First-principles data

Q: What does r²SCAN give for BaAg4 in C2/m?
A: The heat of formation is -0.1 eV atom⁻¹.

Q: What does r²SCAN+rVV10 give for tetragonal VCuAl2 in #123?
A: The heat of formation is -0.3 eV atom⁻¹.

Q: What does r²SCAN give for monoclinic Zr9O2N4 in #12?
A: The heat of formation is -1.8 eV atom⁻¹.

Q: What does r²SCAN+U give for monoclinic Bi16Ni7VO48 in #12?
A: The heat of formation is -1.1 eV atom⁻¹.

Q: What does r²SCAN+rVV10 give for tetragonal LiNdS2 in #141?
A: The heat of formation is -2.0 eV atom⁻¹.

Task: estimate the r²SCAN result for orthorhombic LaSnGe in #63.
Answer: heat of formation -0.7 eV atom⁻¹

Q: What does r²SCAN+rVV10 give for rhombohedral CaZnTeS in #160?
A: The heat of formation is -1.3 eV atom⁻¹.

Q: What does r²SCAN give for cubic Pb2MgReO6 in #225?
A: The heat of formation is -1.8 eV atom⁻¹.

Q: What does r²SCAN+rVV10 give for Sr3Zn2Sb4 in C2/m?
A: The heat of formation is -0.9 eV atom⁻¹.

Q: What does r²SCAN give for rhombohedral Ba2SrV2O8 in #160?
A: The heat of formation is -3.1 eV atom⁻¹.

Q: What does r²SCAN0 give for monoclinic K4Nb2O7 in #12?
A: The heat of formation is -2.5 eV atom⁻¹.

Q: What does r²SCAN+rVV10 give for half-Heusler ScPtSb in F-43m?
A: The heat of formation is -1.3 eV atom⁻¹.